DFT results

At the PBE0-D3(BJ) level, gaseous GeCl4(C2H4) shows a d(Ge-Cl), centre to ligand of 2.112 angstrom, a shortest Ge-C bond length (center to ligand) of 3.985 angstrom, a longest center-to-ligand Ge-C distance of 3.991 angstrom, an intrinsic atomic orbital (IAO) charge of the central Ge atom of 1.03 e and a q(Ge) of the central atom from Bader analysis of 1.99 e.
At the B3LYP-D4/C-PCM level, the first transition state in the aqueous cleavage of the Ge-Cl bond of Ge(OH)3-Cl by F⁻ (3 further explicit waters, etchant at 1 mol/L, associative path; at this point: Ge-F forms) shows a Ge–Cl distance to the leaving group of 2.217 angstrom, an imaginary-mode frequency νi (magnitude) of 119 cm-1, an interatomic distance r(Ge-F) for the developing bond of 2.486 angstrom and an angle between the incoming and leaving groups at the reaction center of 170 degrees.
According to ωB97X-D3(BJ), gaseous GeCl2(C2H4)⁺ (doublet, cation of: dichloro(ethylene)germanium) has a distance from the germanium centre to a ligand chlorine atom of 2.095 angstrom, a shortest center-to-ligand Ge-C distance of 2.227 angstrom, a longest center-to-ligand Ge–C distance of 2.572 angstrom, a C2H4-Ge-Cl angle of 103 degrees and an angle Cl-Ge-Cl of 114 degrees.
According to B3LYP-D4/C-PCM, the third transition state in the aqueous cleavage of the Ge-Cl bond of Ge(OH)3-Cl by acid hydrolysis with H3O⁺ (3 further explicit waters, etchant at 1 mol/L, associative path; at this point: Ge-Cl breaks) has a Ge–Cl distance to the leaving group of 2.820 angstrom and an imaginary-mode frequency νi (magnitude) of 82 cm-1.
At the ωB97X-D3(BJ) level, gaseous GeCl(NH2)⁺ (doublet, cation of: amidochlorogermanium) shows a Ge–Cl distance of 2.072 angstrom, a Ge–N distance of 1.746 angstrom and an angle between the Ge–Cl and Ge–N bonds of 118 degrees.
At the ωB97X-D3(BJ) level, the TS for the homogeneous vapor-phase exchange of ligands that converts GeCl4 and AlH3 into GeHCl3 and AlH2Cl (singlet pathway) shows a breaking Ge–Cl bond length of 2.20 angstrom, a Mayer bond order of the breaking Ge–Cl bond of 0.82, a breaking Al–H bond length of 1.61 angstrom, a Mayer bond order of the breaking Al–H bond of 0.72, a Ge···H separation in the nascent bond of 2.21 angstrom and a Mayer bond order of the forming Ge-H bond of 0.22.
At the PBE0-D3(BJ) level, gaseous GeCl3(hmds) (hmds: bis(trimethylsilyl)amido) shows a d(Ge-Cl), centre to ligand of 2.133 angstrom, a d(Ge-N), centre to ligand of 1.794 angstrom, an intrinsic atomic orbital (IAO) charge of the central Ge atom of 1.10 e and a q(Ge) of the central atom from Bader analysis of 2.04 e.